Calculated properties

Q: What does PBEsol give for BaBi2HfO6 [R3]?
A: The onset of strong absorption (10 per μm) is 3.078 eV, the reflectance at 589 nm is 21.14 %, the refractive index at 589 nm is 2.702, the extinction coefficient at 589 nm is 0.000, the refractive index at 193 nm is 1.861 and the extinction coefficient at 193 nm is 1.637.

Q: What does HSE06 give for FeSi₂ [Fm-3m, no. 225] (+4.5% [110]/[001] shear strain)?
A: The density of states within about 0.2 eV of the Fermi level is 0.547 states/eV per atom and the mean Fermi velocity is 6.907 10⁵ m/s.

Q: What does HSEsol give for Cu₂GaTe₄Zn [I-4, no. 82] (uniaxial strain ∥ [100]: +1%)?
A: The density of states within about 0.2 eV of the Fermi level is 0.391 states/eV per atom.

Q: What does HSE06 give for AuCaGeNaS₄ [C2, no. 5] (-4.5% (010) biaxial strain)?
A: The longest distance from Ca to its first shell of neighbours is 3.725 Å and the strain normal to the (010) plane is 3.903 %.

Task: estimate the r2SCAN result for AlCr₂O₆Y [R3, no. 146] (R3 ordering, 50% unlike pairs) (remark: not the ground state).
Answer: largest spin moment on one atom 2.605 μB and energy relative to the R3 order with 100% unlike pairs -10.99 meV/atom

Task: estimate the r2SCAN result for nevskite (BiSe) [P-3m1, no. 164].
Answer: theoretical band gap 0.00 eV

Q: What does SevenNet-l3i5 (machine-learned potential) give for Al₃Ta₄Ti [Fmmm, no. 69] (remark: without LO-TO splitting)?
A: The highest zone-center phonon is 328 cm⁻¹.

Task: estimate the r2SCAN+SOC result for AlBGa₃P₅ [R3m, no. 160].
Answer: electron effective mass 0.22 electron masses

Task: estimate the BEEF-vdW result for Y2Mn2Ga2C [C2/m].
Answer: theoretical band gap 0.00 eV

Q: What does r2SCAN give for NiRuW₂ [P4/mmm, no. 123]?
A: The density of states within about 0.2 eV of the Fermi level is 0.515 states/eV per atom, the mean Fermi velocity is 5.161 10⁵ m/s, the shear modulus (Hill average) is 130.9 GPa, the Young's modulus (Hill average) is 343.4 GPa, the elastic constant C11 is 397.4 GPa and the elastic constant C12 is 302.7 GPa.

Q: What does SOGGA give for AgCuO₄Pd [Imma, no. 74]?
A: The density of states within about 0.4 eV of the Fermi level is 0.481 states/eV per atom.

Q: What does PBEsol give for CuGdSi [P6₃/mmc, no. 194] (-3% (10-10) biaxial strain)?
A: The density of states within about 0.2 eV of the Fermi level is 0.332 states/eV per atom, the spin polarisation near the Fermi level is 47.15 %, the largest spin moment on one atom is 6.814 μB, the energy relative to the unstrained cell is 21.71 meV/atom and the mean in-plane stress, positive in tension is -6.450 GPa.

Q: What does N12-SX give for SbSc3Se6 [P21/m]?
A: The theoretical smallest direct gap is 1.611 eV.

Task: estimate the HSE03 result for As₄Ba₃Cu₂Mg₂ [P-3m1, no. 164].
Answer: theoretical smallest direct gap 1.041 eV and median energy of the optical transitions 3.770 eV

Task: estimate the optB88-vdW result for Mn₂N [Pbcn, no. 60] (spins antiparallel between neighbouring (100) planes).
Answer: magnetic moment 0.00 μB per atom

Task: estimate the WC result for AlCo₂Si [Fm-3m, no. 225] (spins antiparallel between neighbouring (110) planes).
Answer: density of states within about 0.4 eV of the Fermi level 0.757 states/eV per atom and largest spin moment on one atom 0.000 μB